Simulation summary

Calculations on monoclinic Fe$_{3}$P$_{2}$O$_{10}$ (space group C2/m, #12) (under uniaxial strain of -1% in the [100] direction) with GGA-PBE yield a net spin moment of 0.78 μ_B/atom.
Calculations on Ni2AlFe (space group P4/mmm) (on the lattice of Ni2MnFe) with r²SCAN yield a net spin moment of 0.95 μ_B/atom.